{"compound": "polar Pca2₁ phase of Hf0.5Zr0.5O2 with 9.38 cat.% Ca and compensating vacancies on 4.69% of O sites", "system": "stress-free, one quasi-random Zr15Hf14Ca3O61 cell, lowest unconstrained path found for polarization reversal in 32 formula units", "method": "r2SCAN meta-GGA", "remark": "not checked against measurements; a more distorted form of the stress-free polar phase is lower", "switching barrier Eb [meV per formula unit]": 0.2}
{"compound": "La,Gd-codoped polar orthorhombic (Pca2_1) HfO2 with La on 3.12% and Gd on 3.12% of the cation sites and compensating vacancies on 1.56% of the O sites", "system": "stress-free, one quasi-random Hf30LaGdO63 cell, uniform polarization reversal with oxygen crossing the cation planes, through Pbcm", "method": "HSE06 on r²SCAN+rVV10 geometries", "remark": "not checked against measurements", "switching barrier Eb [meV per formula unit]": 178.5}